First-principles data

When ordered PbZnS1.5Te0.5 (Pm) is calculated with r2SCAN, the hole effective mass m_h* harmonically averaged over directions is 0.811 m_0.
We ran HSE06 on In5As4P (Imm2) and found that its hole effective mass m_h* harmonically averaged over directions is 0.083 m_0.
When CaZn3O4 (R-3m) is calculated with PBEsol (remark: doubtful), the hole effective mass m_h* harmonically averaged over directions is 0.872 m_0.
We ran HLE17 on sodium indium double tungstate (NaInW2O8) (P-3m1) (remark: doubtful) and found that its hole effective mass m_h* harmonically averaged over directions is 3.691 m_0.
We ran PBEsol on LuNbS4 (P2/c) and found that its hole effective mass m_h* harmonically averaged over directions is 0.371 m_0, its G_VRH is 26.94 GPa, its Hill-averaged Young's modulus is 72.71 GPa, its VRH Poisson's ratio is 0.349 and its longitudinal sound velocity v_l (polycrystalline) is 4.649 km/s.
When CsRb2AuC4N4 (Cc) is calculated with r2SCAN (remark: doubtful), the hole effective mass m_h* harmonically averaged over directions is 7.955 m_0.
We ran TASK on Hg2AtBr3 (Cm) (remark: doubtful) and found that its hole effective mass m_h* harmonically averaged over directions is 1.168 m_0.
We ran rVV10 on GeSeSO8 (Cm) and found that its hole effective mass m_h* harmonically averaged over directions is 3.535 m_0, its G_VRH is 10.20 GPa, its Hill-averaged Young's modulus is 26.52 GPa, its highest Γ-point phonon frequency of the simulation cell is 1283 cm^-1, its energy of mixing ΔE_mix (reference states: GeS2O8 and GeSe2O8, both in space group C2/m) is 2.465 meV per atom and its VRH Poisson's ratio is 0.300.
When kesterite BeCu2SnSe4 is calculated with r2SCAN-L, the hole effective mass m_h* harmonically averaged over directions is 0.314 m_0.
When Sr3CaCl8 (Pm-3m) is calculated with PBEsol+D3, the hole effective mass m_h* harmonically averaged over directions is 1.012 m_0.
We ran r2SCAN on CsYSe2 (P-3m1) and found that its hole effective mass m_h* harmonically averaged over directions is 0.497 m_0.
We ran r2SCAN on Sr2PtO4 (Cmmm) and found that its hole effective mass m_h* harmonically averaged over directions is 1.491 m_0.
When Na2InNbO4 (I-42m) is calculated with GAM (remark: doubtful: it relaxed to a cell whose proportions differ from the given one's by over 8%), the hole effective mass m_h* harmonically averaged over directions is 2.236 m_0.
We ran AM05 on RbLiTe (P-6m2) and found that its hole effective mass m_h* harmonically averaged over directions is 0.803 m_0.
We ran PBEsol on RbMgAs3O6 (R3) and found that its hole effective mass m_h* harmonically averaged over directions is 2.092 m_0, its G_VRH is 12.64 GPa, its Hill-averaged Young's modulus is 31.17 GPa, its elastic modulus C11 is 26.77 GPa and its elastic modulus C12 is 7.12 GPa.
When BeCu2GeSeS3 (Cm) is calculated with HSE06, the hole effective mass m_h* harmonically averaged over directions is 0.456 m_0 and the energy of mixing ΔE_mix (reference states: BeCu2GeS4 and BeCu2GeSe4, both in space group I-42m) is 4.848 meV per atom.